| formula | case | theory | remark | integrated IR absorption intensity per cell, polarised along the surface normal [km/mol] |
|---|---|---|---|---|
| Rh(111) (clean) | band of the bend of CH bonded to two C and Ru (the 6th highest in wavenumber of 6 such; 3 modes per cell) at the reacting site after the step RuCp2 → Ru(C5H5)* + C5H5*, 1.0 nm² cell | rev-vdW-DF2 | not checked against measurements; the product may have lower forms | 1.5 |